DFT results

| Crystal | Space group | Theory | Result |
|---|---|---|---|
| orthorhombic ScZrNi₂ | Amm2 | r2SCAN meta-GGA | lattice constant a 4.177 Å; b-axis lattice constant 3.306 Å; c 9.494 Å; density 6.424 g/cm^3; mean nearest-neighbour (NN) spacing 2.617 Å |
| trigonal BaMgAsH | P3m1 | mBEEF | atomic volume 22.9 Å³/atom |